Calculated properties

rev-vdW-DF2 predicts that adsorbed SiFI3 on Si-terminated NbSi2(10-12) has a shortest bond from adsorbate I to surface Nb of 3.06 Å, a F-Si bond length within the adsorbate of 1.60 Å and a longest Si-I bond length within the adsorbate of 2.53 Å.